DFT results

intrinsic stacking fault (ISF) on (111) in random fcc Au0.75Pd0.25, without segregation / PBEsol on r2SCAN geometries (remark: the same calculation in r2SCAN missed its lab check) / planar fault energy 87.9 mJ/m²
cubic copper (Cu) (Fm-3m), intrinsic stacking fault (ISF) on (111), under 2% compressive biaxial strain in the plane / r²SCAN (remark: not checked against measurements) / planar fault energy 43.8 mJ/m²
cubic palladium (Pd) (Fm-3m), (111) lamella of four hexagonal-stacked layers, both faces together / RPBE on r2SCAN geometries (remark: not checked against measurements) / planar fault energy 272 mJ/m²
hexagonal gallium nitride (GaN) (P6_3mc), I1 stacking fault on (0001), under 3% compressive strain along the plane's normal, counting the work against that constant stress / LDA on r2SCAN geometries (remark: not checked against measurements) / planar fault energy 23.5 mJ/m²
Cd (P63/mmc), extrinsic stacking fault on (0001) / r²SCAN (remark: not checked against measurements) / planar fault energy 92.3 mJ/m² / unrelaxed fault energy 91.8 mJ/m²
intrinsic stacking fault on (111) in a random diamond-cubic Si0.917Sn0.083 alloy, without segregation / PBEsol on r2SCAN geometries (remark: the same calculation in r2SCAN missed its lab check) / planar fault energy 30.4 mJ/m²
the I2 stacking fault on (0001) in a random wurtzite Al0.667In0.333N alloy, without segregation / r²SCAN (remark: this method missed its lab check; one plane may not have kept its fault) / planar fault energy 110 mJ/m²
cubic tantalum (Ta) (Im-3m), (112) coherent twin boundary, after sliding sideways from the ideal structure / r²SCAN (remark: not checked against measurements) / planar fault energy 255 mJ/m²
cubic indium phosphide (InP) (F-43m), (111) coherent twin boundary, a rotation twin, with 2×10²⁰ free electrons per cm³ / PBEsol on r2SCAN geometries (remark: not checked against measurements) / planar fault energy 10.0 mJ/m²
intrinsic stacking fault (ISF) on (111) in random fcc Cu0.833Zn0.167, without segregation / RPBE on r2SCAN geometries (remark: the same calculation in r2SCAN missed its lab check) / planar fault energy 7.8 mJ/m²
Zn (P63/mmc), I1 stacking fault on (0001) / r²SCAN (remark: not checked against measurements) / planar fault energy 58.0 mJ/m² / unrelaxed fault energy 53.8 mJ/m²
Ti (P63/mmc), I1 stacking fault on (0001), under 2% compressive biaxial strain in the plane / r²SCAN (remark: not checked against measurements) / planar fault energy 179 mJ/m²
cubic Cu3Pd (Pm-3m), (111) APB, with a shift of 1/2[1-10] / r²SCAN (remark: this method missed its lab check) / planar fault energy 26.0 mJ/m²
Si (Fd-3m), coherent twin boundary on (111), with 10×10²⁰ free holes per cm³ / r²SCAN (remark: not checked against measurements) / planar fault energy 15.8 mJ/m²
hexagonal scandium (Sc) (P6_3/mmc), (0001) extrinsic stacking fault / RPBE on r2SCAN geometries (remark: not checked against measurements) / planar fault energy 255 mJ/m²
hexagonal osmium (Os) (P6_3/mmc), T2-type planar fault (I3) lying on (0001) / RPBE on r2SCAN geometries (remark: not checked against measurements) / planar fault energy 879 mJ/m²
cubic cadmium telluride (CdTe) (F-43m), intrinsic stacking fault (ISF) on (111), in a short supercell / PBEsol on r2SCAN geometries (remark: the same calculation in r2SCAN missed its lab check on alloys) / planar fault energy 11.3 mJ/m²
hexagonal gallium phosphide (GaP) (P6_3mc), intrinsic I2 fault on the (0001) plane / r2SCAN with an RPA correction / planar fault energy -47.8 mJ/m²
cubic indium arsenide (InAs) (F-43m), intrinsic stacking fault (ISF) on (111), with 10×10²⁰ free holes per cm³ / LDA on r2SCAN geometries (remark: not checked against measurements) / planar fault energy 34.5 mJ/m²
BAs (F-43m), coherent twin boundary on (111), a rotation twin, with 10×10²⁰ free holes per cm³ / HSE06 on r2SCAN geometries (remark: not checked against measurements; the cell has little or no gap) / planar fault energy 12.8 mJ/m²
cubic boron phosphide (BP) (F-43m), (111) coherent twin boundary, a rotation twin / PBEsol on r2SCAN geometries (remark: not checked against measurements) / planar fault energy -1.1 mJ/m²
Ge (Fd-3m), intrinsic stacking fault on (111), with 10×10²⁰ free holes per cm³ / HSE06 on r2SCAN geometries (remark: not checked against measurements) / planar fault energy 61.7 mJ/m²
hexagonal aluminum nitride (AlN) (P6_3mc), (0001) extrinsic stacking fault / LDA on r2SCAN geometries (remark: not checked against measurements) / planar fault energy 303 mJ/m²
cubic zinc selenide (ZnSe) (F-43m), (111) lamella of four hexagonal-stacked layers, both faces together / PBEsol on r2SCAN geometries (remark: not checked against measurements) / planar fault energy 39.8 mJ/m²
intrinsic stacking fault on (111) in a random diamond-cubic Si0.833Ge0.167 alloy, without segregation / r²SCAN (remark: this method missed its lab check) / planar fault energy 56.4 mJ/m²
intrinsic stacking fault (ISF) on (111) in random fcc Ag0.25Au0.75, without segregation / RPBE on r2SCAN geometries (remark: the same calculation in r2SCAN missed its lab check) / planar fault energy 28.4 mJ/m²
Re (P63/mmc), I2 stacking fault on (0001), under 3% tensile strain along the plane's normal, counting the work against that constant stress / PBEsol on r2SCAN geometries (remark: not checked against measurements) / planar fault energy 196 mJ/m²
cubic gallium antimonide (GaSb) (F-43m), (110) APB, with 2×10²⁰ free holes per cm³ / HSE06 on r2SCAN geometries (remark: not checked against measurements; the cell has little or no gap) / planar fault energy 202 mJ/m²
Pt (Fm-3m), coherent twin boundary on (111), under 3% compressive strain along the plane's normal, counting the work against that constant stress / PBEsol on r2SCAN geometries (remark: not checked against measurements) / planar fault energy 197 mJ/m²
cubic zinc sulfide (ZnS) (F-43m), (110) APB, after sliding sideways from the ideal structure / PBEsol on r2SCAN geometries (remark: not checked against measurements) / planar fault energy 2320 mJ/m²
cubic indium antimonide (InSb) (F-43m), intrinsic stacking fault (ISF) on (111), under 2% compressive biaxial strain in the plane / HSE06 on r2SCAN geometries (remark: not checked against measurements) / planar fault energy 25.7 mJ/m²
hexagonal silicon carbide (SiC) (P6_3mc), (0001) 1SSF(4,2), 6H polytype, Zhdanov numbers counted towards the Si face, under 2% compressive biaxial strain in the plane / PBEsol on r2SCAN geometries (remark: not checked against measurements) / planar fault energy 3.3 mJ/m²